1. Si(100)-(2×1), with one H on each dimer atom, etch step H(g) → H (on the site's neighbour Si), with none of the surface's bonds parted (the first reaction of H• near the Si-Si back bond of (*O)(*Si)(*SiH)SiH; O inserted in one of its back bonds), 1.18 nm² cell: r2SCAN+rVV10 change in outward dipole moment per cell from the initial surface to the adsorbed products -0.04 e Å